First-principles data

Q: What does GGA-PBEsol give for Zn5OTe4 [I-4]?
A: The mean atomic volume is 24 Å³ per atom.

Q: What does GGA-PBEsol give for Au12Zn3Cu [Im-3m] (+1.2% biaxial strain in the (001) plane)?
A: The mean atomic volume is 16 Å³ per atom.

Q: What does MACE-MPA-0 (machine-learned potential) give for Mg3S2Se [R3m]?
A: The mean atomic volume is 25 Å³ per atom.

Task: estimate the GGA-PBEsol result for SrLa$_3$Mg$_4$ [P4/mmm].
Answer: E$_{form}$ -0.1 eV atom⁻¹